First-principles data

ordered CdSe₀.₅S₀.₅ (space group P4̄m2)
functional: HSE06
remark: doubtful: it includes the strain energy of another functional's geometry
mixing energy relative to CdS and CdSe in the F4̄3m structure: 6.091 meV/atom